Simulation summary

When the band of the antisymmetric Si-O stretch of O bonded to two Si (one mode per cell) at the reacting site before the step O-H* + O-SiCl3* → (O)2SiCl2* + HCl (earlier: SiCl4 binds at O-H and loses Cl as HCl) on amorphous SiO2 with 4.1 OH per nm² (1.5 nm² cell) is calculated with DFT-PBEsol (remark: such values missed their lab check in r2SCAN+rVV10; one small patch, and a learned potential made the glass), the harmonic frequency ω is 1090 cm⁻¹. We ran DFT-r2SCAN on a Ga atom (bonded to 5 O; 3.50 Å from the defect) at an O vacancy (charge 0; the missing O was bonded to 1 In, 1 Ga and 1 Zn; nearest metals Ga at 1.5 Å, Zn at 1.8 Å, In at 1.8 Å, In at 3.4 Å and Zn at 3.4 Å) in amorphous InGaZnO4 cooled from the melt at 3 K/ps (remark: such values missed their lab check; a learned potential made the glass) and found that its C_Q(⁷¹Ga) is 21.8 MHz and its ηQ is 0.27.